| Crystal | Case | Theory | Remark | Result |
|---|---|---|---|---|
| pristine W(110) | tetrakis(dimethylamido)molybdenum adsorbed, 1.13 nm² periodic slab, gas held at 10 Pa | transition-state theory on optB88-vdW//r2SCAN+rVV10 | not checked against measurements; a lower, reacted state exists; the adsorbed molecule has a nearly broken bond | log10 of the equilibrium fractional coverage by the intact molecule at 250 °C, ignoring reactions 0.0 |
| OH-terminated amorphous Al₂O₃ (7.2 OH nm⁻²) | acetylacetone (enol) adsorbed, 1.11 nm² periodic slab, gas held at 10 Pa | transition-state theory on HSE06-D3(BJ)//r2SCAN+rVV10 | not checked against measurements; one patch of a glass that a learned potential made; the slab has a lower form | log10 of the equilibrium fractional coverage by the intact molecule at 250 °C, ignoring reactions -2.2 |
| pristine Mo(110) | bis(acetylacetonato)dioxomolybdenum adsorbed on a full inhibitor layer of aniline (bound by aniline → C6H6N* + ½ H2; 2.6 per nm²), less one molecule per cell,, 1.54 nm² periodic slab, gas held at 10 Pa | transition-state theory on rev-vdW-DF2//r2SCAN+rVV10 | not checked against measurements; with estimated vibrations | log10 of the equilibrium fractional coverage by the intact molecule at 250 °C, ignoring reactions 0.0 |
| OH-terminated amorphous Ta₂O₅ (4.7 OH nm⁻²) | H2O adsorbed on a full inhibitor layer of bis(dimethylamino)dimethylsilane (bound by SiMe2(NMe2)2 + H* → SiC4H12N* + C2H7N; 3.1 per nm²), 1.27 nm² periodic slab, gas held at 10 Pa | transition-state theory on ωB97M-V//r2SCAN+rVV10 | r2SCAN+rVV10 missed its lab check on layers' densities and losses; one patch of a glass that a learned potential made; the slab has a lower form | log10 of the equilibrium fractional coverage by the intact molecule at 250 °C, ignoring reactions -5.1 |
| pristine Ru(0001) | pentanenitrile adsorbed, 1.01 nm² periodic slab, gas held at 10 Pa | transition-state theory on optB88-vdW//r2SCAN+rVV10 | not checked against measurements | log10 of the equilibrium fractional coverage by the intact molecule at 250 °C, ignoring reactions 0.0 |
| a-Si₃N₄ surface bearing 4.3 NH₂ groups and 4.3 NH groups per nm² | HfI4 adsorbed on a full inhibitor layer of acetylacetone (enol) (bound by Hacac + NH2* → C5H7O2* + NH3; 3.4 per nm²), less one molecule per cell,, 1.16 nm² periodic slab, gas held at 10 Pa | transition-state theory on rev-vdW-DF2//r2SCAN+rVV10 | not checked against measurements; one patch of a glass that a learned potential made; the slab has a lower form; with estimated vibrations | log10 of the equilibrium fractional coverage by the intact molecule at 250 °C, ignoring reactions -0.9 |
| bare TiN(100) | MoCl5 adsorbed on a full inhibitor layer of 1,3-dimethylimidazol-2-ylidene (bound by IMe → C5H7N2* + ½ H2; 3.4 per nm²), 1.78 nm² cell, gas at 10 Pa | transition-state theory on r2SCAN+rVV10 | not checked against measurements; with estimated vibrations | log10 of the equilibrium fractional coverage by the intact molecule at 400 °C, ignoring reactions 0.0 |
| OH-terminated amorphous SiO₂ (4.1 OH nm⁻²) | trimethylaluminium adsorbed on a full inhibitor layer of acetic acid (bound by AcOH + OH* → C2H3O2* + H2O; 3.4 per nm²), 1.45 nm² periodic slab, gas held at 10 Pa | transition-state theory on optB88-vdW//r2SCAN+rVV10 | not checked against measurements; one patch of a glass that a learned potential made; the slab has a lower form; with estimated vibrations | log10 of the equilibrium fractional coverage by the intact molecule at 250 °C, ignoring reactions -2.7 |
| OH-terminated monoclinic HfO₂(-111) (2.3 terminal and 2.3 bridging OH nm⁻²) | (dimethylamino)trimethylsilane adsorbed, 1.31 nm² periodic slab, gas held at 10 Pa | transition-state theory on r2SCAN+rVV10 | not checked against measurements | log10 of the equilibrium fractional coverage by the intact molecule at 250 °C, ignoring reactions -4.9 |
| 2×1-reconstructed Si(100) with both atoms of each dimer terminated by one H apiece | H2 adsorbed, 1.18 nm² periodic slab, gas held at 10 Pa | transition-state theory on rev-vdW-DF2//r2SCAN+rVV10 | not checked against measurements | log10 of the equilibrium fractional coverage by the intact molecule at 250 °C, ignoring reactions -7.5 |
| model native oxide of Cu: Cu₂O(100), bridging OH coverage 5.6 per nm² | HfCl4 adsorbed on a full inhibitor layer of acetic acid (bound by AcOH + OH* → C2H3O2* + H2O; 5.6 per nm²), 1.43 nm² periodic slab, gas held at 10 Pa | transition-state theory on HSE06-D3(BJ)//r2SCAN+rVV10 | not checked against measurements; with estimated vibrations | log10 of the equilibrium fractional coverage by the intact molecule at 250 °C, ignoring reactions 0.0 |
| (0001) surface of wurtzite CoO bearing 5.7 bridging OH groups per square nanometre, representing cobalt native oxide | tetrakis(dimethylamido)hafnium adsorbed on a full inhibitor layer of acetic acid (bound by AcOH + OH* → C2H3O2* + H2O; 5.7 per nm²), 1.40 nm² periodic slab, gas held at 10 Pa | transition-state theory on optB88-vdW//r2SCAN+rVV10 | not checked against measurements; this method nearly closes the oxide's gap; with estimated vibrations | log10 of the equilibrium fractional coverage by the intact molecule at 250 °C, ignoring reactions -8.9 |
| AlN(0001) with 3/4 ML NH₂ and 1/4 ML NH₃ on the top-layer Al atoms | (2,4-dimethylpentadienyl)(ethylcyclopentadienyl)ruthenium adsorbed, 1.00 nm² periodic slab, gas held at 10 Pa | transition-state theory on rev-vdW-DF2//r2SCAN+rVV10 | not checked against measurements; crowded by its periodic images; the polar slab has an unscreened field | log10 of the equilibrium fractional coverage by the intact molecule at 250 °C, ignoring reactions -8.0 |
| bare Cu(111) | (diethylamino)trimethylsilane adsorbed, 0.88 nm² cell, gas at 10 Pa | transition-state theory on optB88-vdW//r2SCAN+rVV10 | not checked against measurements | log10 of the equilibrium fractional coverage by the intact molecule at 250 °C, ignoring reactions -5.4 |
| OH-terminated amorphous TiO₂ (4.1 OH nm⁻²) | MoCl5 adsorbed on a full inhibitor layer of aniline (bound by aniline + OH* → C6H6N* + H2O; 2.7 per nm²), 1.46 nm² periodic slab, gas held at 10 Pa | transition-state theory on optB88-vdW//r2SCAN+rVV10 | not checked against measurements; its electronic state is in doubt; one patch of a glass that a learned potential made; with estimated vibrations | log10 of the equilibrium fractional coverage by the intact molecule at 400 °C, ignoring reactions -3.5 |